When orthorhombic BaVOF5 in No. 57 is calculated with r2SCAN shifted to the HSE06 gap, the na(589 nm) is 1.71, the real part of the refractive index for E ∥ b at 589 nm is 1.69 and the refractive index along the c axis at 589 nm is 1.64.
When monoclinic C17H17NO2S in No. 4 is calculated with r2SCAN+rVV10 shifted to the HSE06 gap, the principal refractive index at 589 nm (19° from a) is 1.81, the real part of the refractive index for E ∥ b at 589 nm is 1.88 and the refractive index n for 589 nm light polarised at 24° to the c axis is 1.91.
When orthorhombic ZnVO(AsO4) in No. 62 is calculated with r2SCAN shifted to the HSE06 gap, the na(589 nm) is 1.80, the real part of the refractive index for E ∥ b at 589 nm is 1.89 and the refractive index along the c axis at 589 nm is 1.86.
We ran r2SCAN+rVV10 shifted to the HSE06 gap on monoclinic K2ThBr8 in No. 12 and found that its real part of the refractive index for E ∥ b at 589 nm is 1.71, its refractive index n for 589 nm light polarised at 61° to the c axis is 1.73 and its principal refractive index at 589 nm (28° from a) is 2.31.
When monoclinic GaAtCl in No. 12 is calculated with r2SCAN shifted to the HSE06 gap + spin-orbit coupling, the refractive index n for 589 nm light polarised at 50° to the c axis is 2.03, the principal refractive index at 589 nm (33° from a) is 2.71 and the real part of the refractive index for E ∥ b at 589 nm is 2.90.
When triclinic C7H9Cl4Hg2NO in No. 2 is calculated with r2SCAN+rVV10 shifted to the HSE06 gap, the principal refractive index at 589 nm (18° from a) is 1.75, the refractive index n for 589 nm light polarised at 34° to the c axis is 1.89 and the refractive index n at 22° from [010] (λ = 589 nm) is 1.96.
When triclinic HgGa2SeS3 in No. 1 is calculated with r2SCAN shifted to the HSE06 gap, the refractive index n for 589 nm light polarised at 54° to the c axis is 2.66, the refractive index n for 589 nm light polarised at 36° to the c axis is 2.70 and the refractive index n at 42° from [010] (λ = 589 nm) is 2.75.
When tetragonal BaCa2BiAs in No. 99 is calculated with r2SCAN shifted to the HSE06 gap + spin-orbit coupling, the n(E ⊥ c) at 589 nm is 3.54 and the refractive index along the c axis at 589 nm is 3.97.
When monoclinic NaCuInBr6 in No. 5 is calculated with r2SCAN+rVV10 shifted to the HSE06 gap, the real part of the refractive index for E ∥ b at 589 nm is 1.92, the refractive index n for 589 nm light polarised at 29° to the c axis is 2.06 and the principal refractive index at 589 nm (31° from a) is 2.23.
When TlIn2Br2Cl in I4/mmm is calculated with r2SCAN+rVV10 shifted to the HSE06 gap, the n(E ⊥ c) at 589 nm is 2.65 and the refractive index along the c axis at 589 nm is 2.57.
When orthorhombic BaP2O6 in No. 19 is calculated with r2SCAN shifted to the HSE06 gap, the na(589 nm) is 1.62, the real part of the refractive index for E ∥ b at 589 nm is 1.64 and the refractive index along the c axis at 589 nm is 1.66. In experiments on BaP2O6 (amorphous), the refractive index is 1.5899 (at 546.06 nm, melt-quenched glass) and the refractive index is 1.585 (at 589.3 nm, melt-quenched metaphosphate glass, nominal composition).
When monoclinic K2TbScTe4 in No. 10 is calculated with r2SCAN+rVV10 shifted to the HSE06 gap, the refractive index at 589 nm normal to the ab plane is 2.68, the real part of the refractive index for E ∥ b at 589 nm is 3.17 and the na(589 nm) is 3.20.
We ran r2SCAN shifted to the HSE06 gap on monoclinic Ba2PbNpO6 in No. 12 and found that its refractive index nearly perpendicular to (100) at a wavelength of 589 nm is 2.36, its real part of the refractive index for E ∥ b at 589 nm is 2.37 and its refractive index n for 589 nm light polarised at 5° to the c axis is 2.39.
When triclinic C17H20O2 in No. 2 is calculated with r2SCAN+rVV10 shifted to the HSE06 gap, the refractive index n at 26° from [010] (λ = 589 nm) is 1.59, the principal refractive index at 589 nm (30° from a) is 1.81 and the refractive index n for 589 nm light polarised at 53° to the c axis is 2.08.
When monoclinic Tl2RuBr6 in No. 12 is calculated with r2SCAN+rVV10 shifted to the HSE06 gap, the refractive index n for 589 nm light polarised at 22° to the c axis is 2.89, the real part of the refractive index for E ∥ b at 589 nm is 3.08 and the principal refractive index at 589 nm (22° from a) is 3.27.
We ran r2SCAN+rVV10 shifted to the HSE06 gap on In2TaCl6 in I4/mmm and found that its n(E ⊥ c) at 589 nm is 2.18 and its refractive index along the c axis at 589 nm is 2.25.
When trigonal CeScI6 in No. 162 is calculated with r2SCAN+rVV10 shifted to the HSE06 gap, the n(E ⊥ c) at 589 nm is 2.06 and the refractive index along the c axis at 589 nm is 2.24.
When GdGaF6 in R-3 is calculated with r2SCAN shifted to the HSE06 gap, the n(E ⊥ c) at 589 nm is 1.43 and the refractive index along the c axis at 589 nm is 1.44.
We ran r2SCAN+rVV10 shifted to the HSE06 gap on PtSO4 in Cc and found that its refractive index at 589 nm normal to the ab plane is 1.77, its na(589 nm) is 1.97 and its real part of the refractive index for E ∥ b at 589 nm is 1.97.
When rhombohedral K4SmHo3Se8 in No. 166 is calculated with r2SCAN+rVV10 shifted to the HSE06 gap, the n(E ⊥ c) at 589 nm is 2.49 and the refractive index along the c axis at 589 nm is 2.31.
When rhombohedral BaAgSeBr in No. 166 is calculated with r2SCAN+rVV10 shifted to the HSE06 gap, the n(E ⊥ c) at 589 nm is 2.41 and the refractive index along the c axis at 589 nm is 2.29.
We ran r2SCAN shifted to the HSE06 gap on LaSbO4 in I41/a and found that its n(E ⊥ c) at 589 nm is 1.99 and its refractive index along the c axis at 589 nm is 1.97.
When monoclinic C18H10Br2N2O2S in No. 15 is calculated with r2SCAN+rVV10 shifted to the HSE06 gap, the real part of the refractive index for E ∥ b at 589 nm is 1.86, the refractive index n for 589 nm light polarised at 21° to the c axis is 1.86 and the principal refractive index at 589 nm (55° from a) is 2.41.
We ran r2SCAN+rVV10 shifted to the HSE06 gap on triclinic C5H6N10O in No. 2 and found that its refractive index n at 42° from [010] (λ = 589 nm) is 1.54, its refractive index nearly perpendicular to (100) at a wavelength of 589 nm is 1.98 and its refractive index n for 589 nm light polarised at 24° to the c axis is 2.18.
We ran r2SCAN+rVV10 shifted to the HSE06 gap on monoclinic SrYAgSe3 in No. 12 and found that its principal refractive index at 589 nm (7° from a) is 2.77, its principal refractive index at 589 nm (axis nearly normal to the ab plane) is 2.84 and its real part of the refractive index for E ∥ b at 589 nm is 2.84.
We ran r2SCAN+rVV10 shifted to the HSE06 gap on monoclinic C10H8Br4N2Pt in No. 7 and found that its refractive index nearly perpendicular to (100) at a wavelength of 589 nm is 2.13, its refractive index n for 589 nm light polarised at 8° to the c axis is 2.18 and its real part of the refractive index for E ∥ b at 589 nm is 2.21.
When FrRu(SO4)2 in C2/m is calculated with r2SCAN shifted to the HSE06 gap, the principal refractive index at 589 nm (20° from a) is 1.72, the refractive index n for 589 nm light polarised at 14° to the c axis is 1.77 and the real part of the refractive index for E ∥ b at 589 nm is 1.88.
We ran r2SCAN+rVV10 shifted to the HSE06 gap on hexagonal CePuH2Cl4 in No. 187 and found that its n(E ⊥ c) at 589 nm is 1.93 and its refractive index along the c axis at 589 nm is 1.80.
We ran r2SCAN shifted to the HSE06 gap + spin-orbit coupling on monoclinic Na2BiInS4 in No. 10 and found that its principal refractive index at 589 nm (axis nearly normal to the ab plane) is 2.79, its real part of the refractive index for E ∥ b at 589 nm is 3.13 and its principal refractive index at 589 nm (4° from a) is 3.17.
When orthorhombic FrK4Br5 in No. 71 is calculated with r2SCAN+rVV10 shifted to the HSE06 gap, the na(589 nm) is 1.64, the real part of the refractive index for E ∥ b at 589 nm is 1.65 and the refractive index along the c axis at 589 nm is 1.65.
When GaSCl in Pmn21 is calculated with r2SCAN+rVV10 shifted to the HSE06 gap, the na(589 nm) is 2.14, the real part of the refractive index for E ∥ b at 589 nm is 2.08 and the refractive index along the c axis at 589 nm is 2.13.
We ran r2SCAN shifted to the HSE06 gap on orthorhombic YMgScS4 in No. 74 and found that its na(589 nm) is 2.46, its real part of the refractive index for E ∥ b at 589 nm is 2.43 and its refractive index along the c axis at 589 nm is 2.44.